DFT results

When Ta-site P in amorphous Cu50Ta50 (mean over sites) is calculated with DFT (r2SCAN) (remark: not checked against measurements; a learned potential made the glass; only 1 site gave a value; sites were chosen for an easy hop of the host's atom), the ΔE‡ for the hop into a neighboring Ta vacancy is 1.16 eV.